ordered Ta₀.₂Nb₀.₈ [I4/mmm]
functional: HSE06
computed bandgap energy: 0.0 eV